transition-state theory on r²SCAN+rVV10 gives the reaction O-BCl(OH)* + H2O → O-B(OH)2* + HCl (co-reactant's ligand exchange; following O-H* + BCl3 → O-BCl2* + HCl and then O-BCl2* + H2O → O-BCl(OH)* + HCl; the grafted B is bonded to one O of the surface) on OH-terminated α-cristobalite SiO2(101) with 4.9 OH nm⁻² as single silanols (simulation box cross-sectional area: 1.63 nm2) (remark: this method missed its lab check on barriers) a log10 of the rate of crossing the barrier in s⁻¹ (from the gas at 1 Torr, per free site, 300 °C) of 4.8, a log10 of the rate of crossing the barrier in s⁻¹ (from the gas at 1 Torr, per free site, 400 °C) of 4.3, a log10 of the rate constant of crossing the barrier in s⁻¹ (from the adsorbed state, 100 °C) of 8.6, a log10 of the rate constant of crossing the barrier in s⁻¹ (from the adsorbed state, 200 °C) of 9.3, a log10 of the rate constant of crossing the barrier in s⁻¹ (from the adsorbed state, 300 °C) of 9.8 and a log10 of the rate constant of crossing the barrier in s⁻¹ (from the adsorbed state, 400 °C) of 10.1.